Calculated properties

Task: estimate the HSE06 ΔSCF on r2SCAN geometries result for a Zn atom (with a share of the trapped electrons; neighbours O at 1.99, 2.02 and 2.15 Å; nearest metal Ga at 2.44 Å; 2.67 Å from the defect) at an O vacancy holding one H (charge -1; as H on metal; the missing O was bonded to 2 In and 1 Zn; nearest metals In at 2.0 Å, In at 2.1 Å, Zn at 2.7 Å, Zn at 3.5 Å and In at 3.6 Å) in amorphous InGaZnO4 with a low mass density of 5.53 g cm⁻³ (remark: not checked against measurements; a learned potential made the glass; it may ionize in a larger cell; metals trap two of the electrons, and in HSE06 such forms are almost never as stable as charge +1; without the cell's charged background, about 0.2 eV higher per unit of positive charge).
Answer: Zn 2p chemical shift in binding energy, referenced to the average of all Zn sites in the defect-free film -0.08 eV